Simulation summary

When the (001) surface of NaBH4 [P42/nmc] (14.5 Å film) is calculated with PBEsol+D3(BJ), the IP is 6.7 eV. We ran HSE06@PBE on a sheet of SnPb3TeSSe2 (remark: doubtful) and found that its IP is 4.5 eV. When rutile MgF2 (001) [#136] (7.5 Å film) is calculated with HSE06@PBE, the IP is 9.6 eV. When a two-dimensional structure of ZrSSe [#156] (4 layers) is calculated with HSE06 (remark: doubtful), the IP is 6.0 eV.